- CuRbTe in P6_3/mmc: DFT (r2SCAN) (remark: without LO-TO splitting) highest-frequency Γ mode without LO–TO splitting 175 cm-1